| formula | symmetry | case | theory | remark | result |
|---|---|---|---|---|---|
| CuZnS2 | P3m1 | Sb substituting for Cu, under +2% of biaxial strain in the (0001) plane, 1 in 9 | r2SCAN+SOC | doubtful: it includes the strain energy of another functional's geometry | substitutional energy -0.37 eV |
| CdZnSSe | P3m1 | (11-20) surface, 8.2 Å film | GGA-PBE | - | surface energy γ 0.16 J m⁻² |
| rhombohedral ordered In$_{0.5}$Al$_{1.5}$O$_{3}$ | R3, No. 146 | - | GGA-PBEsol | - | hole eff. mass (directional harmonic avg.) 2.101 m_0 |
| monoclinic Pb$_{2}$TaScGe$_{2}$ | C2, No. 5 | - | GGA-PBE | - | electronic density of states near the Fermi level (within about 0.4 eV) 0.479 states/eV per atom |
| orthorhombic ScHO$_{2}$ | Cmc2$_{1}$, No. 36 | 2D sheet, 1 layer | LAK | - | electron affinity (EA) 0.86 eV |
| monoclinic Ti$_{2}$ZrH$_{3}$ | Pm, No. 6 | $\mathrm{Sn_{Ti}}$ center (site 2 of 2), 1 in 8 | GGA-PBE | - | electronic density of states near the Fermi level (within about 0.4 eV) 0.581 states/eV per atom |
| rhombohedral GaAlLu$_{2}$O$_{6}$ | R3, No. 146 | - | PBE+D3(BJ) | doubtful: it includes the strain energy of another functional's geometry | enthalpy of mixing ΔH$_{mix}$ from the R3c end members LuAlO$_{3}$ and LuGaO$_{3}$ 9.209 meV per atom |
| triclinic Ga$_{4}$FeAgSe$_{8}$ | P1, No. 1 | $\mathrm{Bi_{Se}}$ center (site 2 of 4), 1 in 16 | r²SCAN | - | electronic density of states near the Fermi level (within about 0.4 eV) 0.211 states/eV per atom; spin polarisation in the vicinity of the Fermi level -40.85 %; total spin moment m$_{s}$ of the cell 8.945 Bohr magnetons; highest spin moment of any atom 3.447 Bohr magnetons |
| trigonal ZnCdMgO$_{3}$ | P3m1, No. 156 | - | GGA-PBE | - | mean atomic volume 11.1 Å³/atom |
| monoclinic Mo$_{2}$TaS$_{5}$Se | Cm, No. 8 | 2D sheet, 1 layer | PBE+D3(BJ) | - | avg. NN distance r$_{NN}$ 2.427 Å; thickness between the outermost atoms 3.305 Å; lattice constant a 3.245 Å; lattice parameter b 16.83 Å |
| ZrTiPt2Si2 | Pmn21 | (100) surface, 5.8 Å film | r²SCAN | - | surface energy γ 2.34 J m⁻² |
| orthorhombic ordered Zr$_{0.5}$Ti$_{0.5}$Si | Pmn2$_{1}$, No. 31 | $\mathrm{Hf_{Zr}}$ center, 25% Hf | GGA-PBE | - | electronic density of states near the Fermi level (within about 0.4 eV) 0.378 states/eV per atom |
| (010) monoclinic Ga$_{2}$Te$_{3}$ surface | Cc, No. 9 | 6.4 Å film | GGA-PBE | - | computed min. direct gap 0.864 eV |
| trigonal GeBi$_{2}$Sb$_{2}$Te$_{7}$ | P3m1, No. 156 | $\mathrm{I_{Te}}$ center (site 5 of 7), 1 in 21 | rev-vdW-DF2 | doubtful | substitutional energy -0.09 eV |
| (11-20) trigonal ordered PbS$_{0.5}$Te$_{0.5}$ surface | P3m1, No. 156 | 4.3 Å film | GGA-PBE | - | computed energy band gap 1.12 eV |
| rhombohedral TaHfC$_{2}$ | R-3m, No. 166 | $\mathrm{H_{i}}^{0}$ center, 28-atom cell | GGA-PBEsol | - | electronic density of states near the Fermi level (within about 0.4 eV) 0.260 states/eV per atom |